Computed values

We ran r²SCAN+rVV10 on the reaction O-H* + Ru(chd)(CO)3 → O-Ru(CO)3(chd·H)* (Ru(chd)(CO)3 = tricarbonyl(1,3-cyclohexadiene)ruthenium) on disordered RuO2 layer on Ru(0001), with 3.8 OH per nm² (a model of ruthenium's native oxide) (1.57 nm² supercell) (remark: one patch of a glass that a learned potential made; other bonds change too) and found that its length of the new H-C bond in the product is 1.09 Å and its length of the new Ru-O bond in the product is 2.03 Å.